Simulation summary

Calculations on the V_B–H complex in hexagonal titanium diboride [P6/mmm] (hydrogen with 1 B in its first coordination shell) with DFT (r2SCAN) yield a nearest H–B separation of 1.30 Å and an off-centre distance of hydrogen from the closest ideal boron site (vacated) of 0.66 Å.